{"formula": "ordered Cd₀.₂₅Hg₀.₇₅S₀.₇₅Se₀.₂₅", "sg": "Amm2, No. 38", "xc": "DFT (LDA)", "lowest optical phonon frequency at Γ (imaginary shown as negative) [1/cm]": 21.94}
{"formula": "Sr₂TiMoO₆", "sg": "P4/mmm, No. 123", "xc": "CHGNet 0.3.0 (machine-learned potential)", "lowest optical phonon frequency at Γ (imaginary shown as negative) [1/cm]": -102.4}
{"formula": "Ga₃NPAs", "sg": "P3m1, No. 156", "xc": "PET-MAD-S 1.6 (machine-learned potential)", "lowest optical phonon frequency at Γ (imaginary shown as negative) [1/cm]": 66.88}
{"formula": "Mg3ZnSe4", "sg": "R-3m", "xc": "DFT-PBEsol", "lowest optical phonon frequency at Γ (imaginary shown as negative) [1/cm]": 52.19}
{"formula": "ordered Sn₀.₅Si₀.₅O₂", "sg": "Cmmm, No. 65", "xc": "DFT-PBEsol", "lowest optical phonon frequency at Γ (imaginary shown as negative) [1/cm]": 135.0, "average high-frequency dielectric constant": 4.078}
{"formula": "B₂AsSb", "sg": "P-4m2, No. 115", "xc": "MACE-MPA-0 (machine-learned potential)", "lowest optical phonon frequency at Γ (imaginary shown as negative) [1/cm]": 127.3}
{"formula": "Li₂MnF₄", "sg": "Cmmm, No. 65", "xc": "DFT-PBEsol", "lowest optical phonon frequency at Γ (imaginary shown as negative) [1/cm]": 90.32}
{"formula": "anatase TiO2", "sg": "I41/amd", "case": "-2% biaxial strain in the (001) plane", "xc": "PBEsol+D3(BJ)", "lowest optical phonon frequency at Γ (imaginary shown as negative) [1/cm]": 137.4, "average high-frequency dielectric constant": 6.559, "directionally averaged long-wavelength refractive index": 2.561, "double refraction (ne − no)": -0.132, "observed": "unstrained TiO2 (anatase, I41/amd): electronic permittivity = 6.25 (single crystal, from square of refractive index), refractive index = 2.5 (visible light, approximate average value), size of the birefringence = 0.073 (at 589 nm, uniaxial negative)"}
{"formula": "TiSnS₃Se", "sg": "P3m1, No. 156", "case": "+2.4% biaxial strain in the (0001) plane", "xc": "r²SCAN+rVV10", "lowest optical phonon frequency at Γ (imaginary shown as negative) [1/cm]": 27.85}
{"formula": "cubic indium phosphide", "sg": "F-43m, No. 216", "case": "+2% biaxial strain in the (001) plane", "xc": "DFT-PBE", "lowest optical phonon frequency at Γ (imaginary shown as negative) [1/cm]": 275.2}
{"formula": "Ca₃ZnO₄", "sg": "Pmm2, No. 25", "xc": "rigid-ion Morse (force field)", "lowest optical phonon frequency at Γ (imaginary shown as negative) [1/cm]": -177.9}
{"formula": "SbNbO₄", "sg": "Cmmm, No. 65", "case": "at 12 GPa", "xc": "DFT-r2SCAN", "lowest optical phonon frequency at Γ (imaginary shown as negative) [1/cm]": -216.3}